Compound  Case  Method  Remark  Result
the gas-phase dissociation AlH2Br⁺ → AlHBr + H⁺  -  ωB97M-V//ωB97X-D3(BJ)  not checked against measurements  ΔE of dissociation at 0 K 6.65 eV
atomic Cl adsorbed on Ni-terminated δ-Ni2Si(100) (axes b < a < c)  -  rev-vdW-DF2  this method missed its lab check on binding energies  G_ads (harmonic), 10 Pa, 200 °C -2.56 eV; G_ads (harmonic), 10 Pa, 300 °C -2.36 eV; G_ads (harmonic), 10 Pa, 400 °C -2.15 eV
vacuum-separated ZrO2 (011) slab containing 8 cation planes and constructed from the non-centrosymmetric orthorhombic structure (space group Pca2_1)  P ∥ c, 3 NH3(ads) per face, 38 Å² cell  LDA on r2SCAN+rVV10 geometries  not checked against measurements; includes the effect of the field from its faces' net charge; it may have no barrier to the lower form; rough, as the bare film leaves this phase; only metastable  total-energy change on adsorption per NH3 added to the pristine slab (negative if stabilizing) -1.002 eV
clean (110) surface of RuAl  surface Al atom (bonded to 6 Ru and 3 Al, and to Ti of the adsorbate; 0.1 Å below the adsorbate-free surface's top heavy atom; one of 2 alike) beside reacted TiBr4 (split into Br3Ti (on Al and Ru) and Br (on Ru)), areal coverage of 1.00 per square nanometer  r2SCAN ΔSCF on r2SCAN+rVV10 geometries  its lab check passed, but had no case like this; its calibration, in a metal, may not carry over; other products may be lower  binding energy of the Al 2p3/2 photoemission line (zero at the Fermi level, calibrated using one measured line) 71.86 eV
bare Ru(0001)  C atom (bonded to 2 H and 2 C; 3.7 Å above the adsorbate-free surface's top heavy atom; one of 3 alike) of intact adsorbed HexSH, coverage 0.99 per nm²  r2SCAN ΔSCF on r2SCAN+rVV10 geometries  its lab check passed, but had no case like this; at best metastable, as a reacted form is lower  binding energy of the C 1s photoemission line (zero at the Fermi level, calibrated using one measured line) 284.46 eV
diffusion of the Si self-interstitial along the (211) twin boundary in C11b MoSi2  -  r2SCAN  not checked against measurements  defect formation energy at the boundary minus that of the same defect in bulk MoSi2 -3.97 eV
amorphous In-Ga-Zn oxide (In:Ga:Zn = 4:2:3)  O atom (bonded to 1 In, 1 Ga and 2 Zn; 2.94 Å from the defect) at an O vacancy holding one H (charge +1; as H on metal; the missing O was bonded to 3 In; nearest metals In at 2.0 Å, In at 2.2 Å, In at 2.2 Å, Ga at 3.0 Å and Zn at 3.1 Å)  HSE06 on r2SCAN geometries  such values missed their lab check; a learned potential made the glass  ¹⁷O quadrupolar coupling constant C_Q 3.35 MHz
an O vacancy near the interface of SiO2 on Si(001) under 1.5% biaxial compression  2.7 Å into the amorphous SiO2 from interface 1, at a site bonded to 2 Si  HISS  one site in one model; shallow levels aren't counted  most stable charge state over the full Si bandgap 0.00 e
the fcc Ir(111) / 4 atomic planes of Mo2N (fcc metal with ordered N in half of its octahedral holes)(001) / fcc Ir(111) junction  listed from the bottom up, matched at 17:6:17 surface cells, strained by up to 2.1%, each crystal's close-packed rows turned from the last one's by 4° then 4°, the two leads aligned  r2SCAN  an idealized interface; a layer is distorted or partly rebuilt; a lower structure may exist  interplanar separation across the Mo2N/upper Ir interface 2.38 Å; min. N-Ir interatomic distance, Mo2N/Ir (top interface) 2.81 Å; min. Mo-Ir interatomic distance, Mo2N/Ir (top interface) 2.46 Å
H interstitial in amorphous InGaZnO4  averaged over sites  r2SCAN  a learned potential made the glass; not checked against measurements; in r2SCAN it would probably ionise first at some sites  minimum one-step diffusion barrier for H hopping between metal neighbors in the -1 charge state 0.78 eV
L12 Zn3Nb  -  r2SCAN  not checked against measurements  total Fermi surface area, summed over both spins 20.4 Å⁻²; mean Fermi velocity vF 6.50 ×10⁵ m/s; density of states at the Fermi level 0.321 states/(eV atom)
CH adsorbed on Ir(111) precovered with 16.5 Si per nm²  1.03 nm² cell  optB88-vdW//rev-vdW-DF2  the same calculation in rev-vdW-DF2 missed its lab check on clean surfaces; the surface itself rearranges; the layer rearranges into a lower form than its reference; the layer has a lower arrangement that the search missed; the layer is metastable  formation energy referenced to gas-phase CH4 and H2 -0.36 eV; E_ads − E_ads(clean surface), positive if weaker -0.84 eV
slab of GaN(10-10) with one OH adsorbed at each top-layer Ga site and one H at each top-layer N site  etch step *Ga + *OH + HF(g) + HF(g) → *Ga-F + HF(g) + H2O(g) (HF turning OH into H2O, with a second HF as the proton's relay), 0.99 nm² surface cell  r2SCAN+rVV10  not checked against measurements  overall reaction energy (isolated reactants to isolated products) -0.25 eV; adsorbed product complex energy with respect to the isolated reactants -1.54 eV; E(both gaseous products desorbed) − E(both adsorbed) 1.29 eV
the gas-phase dissociative ionization e⁻ + AlF3(OMe2) → AlF3⁺ + Me2O + 2 e⁻  -  CCSD(T)//ωB97X-D3(BJ)  not checked against measurements  thermochemical threshold Eth(0 K) 16.11 eV
InCl2⁺ + NH3 + 2e⁻ channel in electron ionization of gas-phase InCl2(NH3)  -  PBE0-D3(BJ)//ωB97X-D3(BJ)  not checked against measurements  thermochemical threshold Eth(0 K) 9.02 eV
Nb(CO)2(ads) → Nb(CO)(ads) + CO(ads) on NbSi2(10-12) with Si termination  -  r2SCAN+rVV10//rev-vdW-DF2  the same calculation in rev-vdW-DF2 missed its lab check; the barrier may be too low, as DFT didn't follow the whole path  barrier height from the adsorbed reactant to the transition state 0.62 eV